NiCu$_{3}$ [C2/m], V$_\text{Cu}^{×}$ defect (site 3 of 3), simulation box of 32 atoms by DFT-PBEsol (remark: doubtful: it relaxed to a cell whose proportions differ from the given one's by over 8%) → D(E) averaged from about 0.4 eV below to about 0.4 eV above E$_{F}$ 0.593 states/eV per atom
Y$_{2}$IrNi$_{3}$ [R$\bar{3}$m], V$_\text{Ir}^{×}$ defect, simulation box of 24 atoms by DFT-HSE06 → D(E) averaged from about 0.4 eV below to about 0.4 eV above E$_{F}$ 0.538 states/eV per atom
hexagonal vanadium diboride by HSE03 → D(E) averaged from about 0.4 eV below to about 0.4 eV above E$_{F}$ 0.302 states/eV per atom
Ni$_{3}$AgCoCuSn$_{2}$ [Pm] by DFT-r2SCAN → D(E) averaged from about 0.4 eV below to about 0.4 eV above E$_{F}$ 0.612 states/eV per atom, degree of spin polarisation around E$_{F}$ -20.84 %, maximum spin magnetic moment on a single atom 1.712 μ_B
Zr$_{6}$CoSn$_{2}$ [P$\bar{6}$2m], V$_\text{Sn}^{×}$ defect, simulation box of 27 atoms by DFT-r2SCAN → D(E) averaged from about 0.4 eV below to about 0.4 eV above E$_{F}$ 0.982 states/eV per atom
Ti3WZn2 [P4/mmm], Ga substituting for Zn, 1 in 8 by DFT-r2SCAN → D(E) averaged from about 0.4 eV below to about 0.4 eV above E$_{F}$ 0.781 states/eV per atom
CeAgCd2 [Fm-3m] by WC → D(E) averaged from about 0.4 eV below to about 0.4 eV above E$_{F}$ 2.169 states/eV per atom, degree of spin polarisation around E$_{F}$ 56.57 %, maximum spin magnetic moment on a single atom 0.709 μ_B
Ti$_{3}$Pt$_{2}$Si$_{3}$ [Cmcm], Nb$_\text{Ti}$ defect (15-fold site), 1/18 substitution by DFT-HSE06 → D(E) averaged from about 0.4 eV below to about 0.4 eV above E$_{F}$ 0.394 states/eV per atom